Computed values

| formula | space group | system | method | remark | result |
|---|---|---|---|---|---|
| WCr$_2$P$_3$ | P$\bar{6}$m2 | - | PBEsol | - | mean density of states in a window of roughly ±0.4 eV centred on E$_F$ 0.549 states/eV per atom |
| ordered Ta$_{0.25}$Nb$_{0.75}$As$_{0.5}$P$_{0.5}$ | Pmm2 | substitutional S on the P site (next to 6 Nb), 25% S | r2SCAN+rVV10 | - | mean density of states in a window of roughly ±0.4 eV centred on E$_F$ 0.296 states/eV per atom |
| CaF2-type PtGa$_2$ | - | - | PBEsol | doubtful | mean density of states in a window of roughly ±0.4 eV centred on E$_F$ 0.436 states/eV per atom |
| Ti2GaAl | Pmmm | neutral Ti vacancy, 32-atom cell | PBE | - | mean density of states in a window of roughly ±0.4 eV centred on E$_F$ 0.845 states/eV per atom |
| TaMoS4 | P-6m2 | Sb substituting for S (next to 3 Ta), 1 in 16 | optB86b-vdW | - | mean density of states in a window of roughly ±0.4 eV centred on E$_F$ 0.313 states/eV per atom |
| TiTaSi$_2$ | R$\bar{3}$m | - | MS2 | - | mean density of states in a window of roughly ±0.4 eV centred on E$_F$ 0.532 states/eV per atom |
| ordered Hf$_{0.25}$Ti$_{0.75}$Si$_{0.5}$Ge$_{0.5}$ | Pm | substitutional Ta on the Ti site (site 3 of 3), 16.7% Ta | WC | doubtful: the average over energy may be far from the value at the Fermi level itself, and can even change the other way | mean density of states in a window of roughly ±0.4 eV centred on E$_F$ 0.480 states/eV per atom |
| CoNiSi4 | P4/mmm | Pt substituting for Ni, 1 in 4 | PBE+rVV10L | - | mean density of states in a window of roughly ±0.4 eV centred on E$_F$ 0.199 states/eV per atom |
| ScFeGe | P31m | Cr substituting for Fe, 1 in 9 | r2SCAN | - | mean density of states in a window of roughly ±0.4 eV centred on E$_F$ 0.528 states/eV per atom; spin polarization around the Fermi energy -23.34 %; total magnetic moment per cell 23.14 μB; maximum site-projected spin moment 2.903 μB |
| Nb$_3$In | Pm$\bar{3}$n | - | PBEsol | - | mean density of states in a window of roughly ±0.4 eV centred on E$_F$ 1.321 states/eV per atom |
| AuAg$_3$In$_2$ | Pm | - | PBEsol | - | mean density of states in a window of roughly ±0.4 eV centred on E$_F$ 0.292 states/eV per atom |
| NbMoS$_4$ | P$\bar{6}$m2 | substitutional Sb on the S site (next to 3 Nb), 25% Sb | LDA | - | mean density of states in a window of roughly ±0.4 eV centred on E$_F$ 0.263 states/eV per atom |
| PdNi$_3$GeSi | P2$_1$/m | - | LDA | - | mean density of states in a window of roughly ±0.4 eV centred on E$_F$ 0.453 states/eV per atom |
| NbWS4 | P-6m2 | - | LDA | doubtful | mean density of states in a window of roughly ±0.4 eV centred on E$_F$ 0.361 states/eV per atom |
| titanium nitride | - | substitutional S on the N site, 1 in 16 | r2SCAN | - | mean density of states in a window of roughly ±0.4 eV centred on E$_F$ 0.416 states/eV per atom |
| NbMoSSe$_3$ | P3m1 | substitutional Ta on the Nb site (next to 3 S and 3 Se), 25% Ta | optB86b-vdW | - | mean density of states in a window of roughly ±0.4 eV centred on E$_F$ 0.371 states/eV per atom |